First-principles data

Q: What does r²SCAN+rVV10 give for a freestanding HfO2 membrane with (110) faces and 2 cation layers, derived from the centrosymmetric Pbcn polymorph (indexed on a 4.9 × 5.7 × 5.2 Å cell, bare) (remark: not checked against measurements)?
A: The interlayer spacing between cation layers 1 and 2 (numbered from the surface, averaged over both faces) is 3.679 Å.

Q: What does r²SCAN+rVV10 give for a free-standing (110) film of 3 cation layers cut from zinc blende (F-43m) ZnO (indexed on a 4.5 × 4.5 × 4.5 Å cell, bare) (remark: not checked against measurements)?
A: The interlayer spacing between cation layers 1 and 2 (numbered from the surface, averaged over both faces) is 1.420 Å.

Q: What does r²SCAN+rVV10 give for a free-standing (111) slab of polar orthorhombic (Pca21) Hf0.5Zr0.5O2 with 4 cation layers (polar axis c, Hf and Zr in alternate planes, bare) (remark: not checked against measurements)?
A: The out-of-plane distance between metal-ion layers 1 and 2, numbered from the positively poled face is 2.955 Å, the out-of-plane distance between metal-ion layers 2 and 3, numbered from the positively poled face is 2.961 Å and the out-of-plane distance between metal-ion layers 3 and 4, numbered from the positively poled face is 2.951 Å.

Task: estimate the r²SCAN+rVV10 result for a freestanding ZrO2 membrane with (111) faces and 5 cation layers, derived from the centrosymmetric Pbcn polymorph (indexed on a 5.0 × 5.6 × 5.2 Å cell, with 2 × (O replaced by 2 F) on each face per 48 Å² cell) (remark: not checked against measurements; the Pbcn crystal isn't quite a minimum).
Answer: interlayer spacing between cation layers 1 and 2 (numbered from the surface, averaged over both faces) 3.071 Å and interlayer spacing between cation layers 2 and 3 (numbered from the surface, averaged over both faces) 3.058 Å

Q: What does r²SCAN+rVV10 give for a freestanding rutile-type TiO2 (P42/mnm) nanosheet with (001) faces and a thickness of 10 cation layers (2×2 cell, with 4 × (O replaced by NH) on each face per 84 Å² cell) (remark: not checked against measurements)?
A: The interlayer spacing between cation layers 1 and 2 (numbered from the surface, averaged over both faces) is 1.152 Å, the interlayer spacing between cation layers 2 and 3 (numbered from the surface, averaged over both faces) is 1.643 Å, the interlayer spacing between cation layers 3 and 4 (numbered from the surface, averaged over both faces) is 1.378 Å, the interlayer spacing between cation layers 4 and 5 (numbered from the surface, averaged over both faces) is 1.579 Å and the interlayer spacing between cation layers 5 and 6 (numbered from the surface, averaged over both faces) is 1.400 Å.

Q: What does r²SCAN+rVV10 give for a free-standing (001) film of 6 cation layers cut from β (C2/m) Ga2O3 (indexed on a 12.2 × 3.0 × 5.8 Å cell, 2×1 cell, with 2 H2O taken up on each face per 37 Å² cell) (remark: not checked against measurements)?
A: The interlayer spacing between cation layers 1 and 2 (numbered from the surface, averaged over both faces) is 2.710 Å, the interlayer spacing between cation layers 2 and 3 (numbered from the surface, averaged over both faces) is 2.930 Å and the interlayer spacing between cation layers 3 and 4 (numbered from the surface, averaged over both faces) is 2.712 Å.

Task: estimate the r²SCAN+rVV10 result for a freestanding (001)-oriented film of GeO2 in the α-PbO2 structure (Pbcn, 10 cation layers thick) (indexed on a 4.3 × 5.3 × 4.8 Å cell, bare) (remark: not checked against measurements).
Answer: interlayer spacing between cation layers 1 and 2 (numbered from the surface, averaged over both faces) 2.433 Å, interlayer spacing between cation layers 2 and 3 (numbered from the surface, averaged over both faces) 2.402 Å, interlayer spacing between cation layers 3 and 4 (numbered from the surface, averaged over both faces) 2.383 Å, interlayer spacing between cation layers 4 and 5 (numbered from the surface, averaged over both faces) 2.388 Å and interlayer spacing between cation layers 5 and 6 (numbered from the surface, averaged over both faces) 2.385 Å

Q: What does r²SCAN+rVV10 give for the 10-cation-layer α-Al2O3(01-12) slab (corundum, R-3c) in vacuum (indexed on a 4.8 × 4.8 × 13.0 Å cell, bare) (remark: not checked against measurements)?
A: The interlayer spacing between cation layers 1 and 2 (numbered from the surface, averaged over both faces) is 1.277 Å, the interlayer spacing between cation layers 2 and 3 (numbered from the surface, averaged over both faces) is 2.116 Å, the interlayer spacing between cation layers 3 and 4 (numbered from the surface, averaged over both faces) is 1.399 Å, the interlayer spacing between cation layers 4 and 5 (numbered from the surface, averaged over both faces) is 2.058 Å and the interlayer spacing between cation layers 5 and 6 (numbered from the surface, averaged over both faces) is 1.414 Å.